ωB97M-V//ωB97X-D3(BJ) gives the gas-phase reaction of the precursor Rh(hfac)(CO)2 with the co-reactant HI, giving RhH(hfac)I(CO)2 by oxidative addition (hfac: hexafluoroacetylacetonate) (remark: this method missed its lab check on activation energies) an activation enthalpy at 298 K (from separated reactants, singlet path) of 41.7 kJ/mol.
ωB97M-V//ωB97X-D3(BJ) gives the gas-phase formation of MoO2(SiHCl2)I and HI from MoO2I2 and SiH2Cl2 by silylation (remark: not checked against measurements) an activation enthalpy at 298 K (from separated reactants, singlet path) of 159.1 kJ/mol.
PBE0-D3(BJ)//ωB97X-D3(BJ) predicts that gas-phase ligand exchange between SiHCl(CH3)2 and AlH3 to form SiH2ClCH3 and AlH2(CH3) (remark: not checked against measurements) has an activation enthalpy at 298 K (from separated reactants, singlet path) of 63.9 kJ/mol.
CCSD(T)//ωB97X-D3(BJ) gives the gas-phase reaction Ti(CH3)Cl3 + HI → TiCl3I + CH4 (remark: the same calculation in ωB97M-V missed its lab check on activation energies; its basis overbinds saddles with such heavy atoms, so the barrier is probably too low) an activation enthalpy at 298 K (from separated reactants, singlet path) of 58.6 kJ/mol.
PW6B95-D3(BJ)//ωB97X-D3(BJ) gives the gas-phase reaction BI(CH3)2 + HI → BI2CH3 + CH4 (remark: the same calculation in ωB97M-V missed its lab check on activation energies) an activation enthalpy at 298 K (from separated reactants, singlet path) of 87.7 kJ/mol.
ωB97M-V//ωB97X-D3(BJ) gives the gas-phase protolysis Ru(MeCp)2 + HI → Ru(MeCp)I + MeCpH (MeCpH: 1-methylcyclopentadiene) (remark: this method missed its lab check on activation energies; the saddle lies below the separated products) an activation enthalpy at 298 K (from separated reactants, singlet path) of 107.8 kJ/mol.
PBE0-D3(BJ)//ωB97X-D3(BJ) predicts that the gas-phase formation of Re(SiCl3)Cl4 and HCl from ReCl5 and SiHCl3 by silylation (remark: not checked against measurements; strong spin-orbit coupling is left out) has an activation enthalpy at 298 K (from separated reactants, triplet path) of 105.0 kJ/mol.
r²SCAN-D4//ωB97X-D3(BJ) predicts that the gas-phase reaction Hf(CH3O)(MeCp)2(CH3) + cyclo[OSiH2OSiH2OSiH2] → Hf(OSiH2OSiH2OSiH2OCH3)(MeCp)2(CH3) (second reactant: a molecular model of a siloxane ring of three Si; surface modeled: silica) (remark: not checked against measurements) has an activation enthalpy at 298 K (from separated reactants, singlet path) of 8.4 kJ/mol.